Calculated properties

The 193Ir Mössbauer spectrum of ScHf2Ir9 in P4/mmm was studied in r2SCAN, where its mean isomer shift against Ir metal equals 0.59 mm/s.

The 193Ir Mössbauer spectrum of orthorhombic Ir6Y3P5 in Pmmn, #59 was studied in r2SCAN, where its mean isomer shift against Ir metal equals -0.35 mm/s.

The 193Ir Mössbauer spectrum of W2Ru3Ir3 in Pm was studied in r2SCAN, where its mean isomer shift against Ir metal equals 0.93 mm/s.

Within r2SCAN, the 193Ir Mössbauer spectrum of monoclinic GaZn3Ir2Ba2 in Cm, #8 is found to have a mean isomer shift against Ir metal of 0.86 mm/s.